{"formula": "diamond cubic Si", "sg": "Fd-3m", "case": "S on Si's site next to S on Si's site, charge +1, spin 1/2, about D3d symmetry, nucleus: Si with 1 S at 2.30 Å and 3 Si at 2.33 to 2.36 Å, with the most spin, mean of 6 alike", "xc": "DD-PBE0 on HSE06 geometries", "remark": "probably depends on the cell's size; sensitive to the k-mesh; the isotropic part lacks core polarization", "isotropic ²⁹Si hyperfine coupling a [MHz]": -14.3, "axial ²⁹Si hyperfine coupling b (A∥ = a + 2b) [MHz]": -4.80}
{"formula": "4H-SiC", "case": "silver-on-silicon substitution, 4H polytype, charge +1, spin 1, on the hexagonal site of Si, about C1 symmetry, nucleus: Si with 4 C at 1.85 to 1.89 Å, 1.85 Å from the atom with the most spin", "xc": "HSE06", "remark": "the isotropic part lacks core polarization", "isotropic ²⁹Si hyperfine coupling a [MHz]": 11.2, "axial ²⁹Si hyperfine coupling b (A∥ = a + 2b) [MHz]": -0.30}
{"formula": "HfSiO4", "sg": "I41/amd", "case": "B on Si's site next to Ti on Hf's site, charge 0, spin 1/2, about Cs symmetry, nucleus: Si with 4 O at 1.61 to 1.63 Å, 3.87 Å from the atom with the most spin", "xc": "HSE06", "remark": "a lower, rearranged state exists; the isotropic part lacks core polarization", "isotropic ²⁹Si hyperfine coupling a [MHz]": 1.44, "axial ²⁹Si hyperfine coupling b (A∥ = a + 2b) [MHz]": -0.24}
{"formula": "α-quartz SiO₂", "sg": "P3₂21, #154", "case": "iridium at an interstitial site, charge 0, spin 1/2, about C1 symmetry, nucleus: Si with 4 O at 1.64 to 2.03 Å and 1 Ir at 2.25 Å, 2.25 Å from the atom with the most spin", "xc": "PBEsol on HSE06 geometries", "remark": "the isotropic part lacks core polarization", "isotropic ²⁹Si hyperfine coupling a [MHz]": 23.6, "axial ²⁹Si hyperfine coupling b (A∥ = a + 2b) [MHz]": 0.33}
{"formula": "zincblende SiGe", "sg": "F-43m, #216", "case": "mercury-on-silicon substitution, an ordered alloy, charge +1, spin 3/2, about Td symmetry, nucleus: Si with 4 Ge at 2.38 to 2.40 Å, 3.96 Å from the atom with the most spin, mean of 12 alike", "xc": "PBEsol on HSE06 geometries", "remark": "the ground state is unsure; probably depends on the cell's size; sensitive to the k-mesh; the isotropic part lacks core polarization", "isotropic ²⁹Si hyperfine coupling a [MHz]": -0.60, "axial ²⁹Si hyperfine coupling b (A∥ = a + 2b) [MHz]": -0.97}
{"formula": "β-Si₃N₄", "sg": "P6₃/m, #176", "case": "iridium at an interstitial site, charge +2, spin 1/2, about Ci symmetry, nucleus: Si with 4 N at 1.71 to 1.76 Å, 3.51 Å from the atom with the most spin, mean of 2 alike", "xc": "r²SCAN on HSE06 geometries", "remark": "the isotropic part lacks core polarization", "isotropic ²⁹Si hyperfine coupling a [MHz]": 4.40, "axial ²⁹Si hyperfine coupling b (A∥ = a + 2b) [MHz]": -0.46}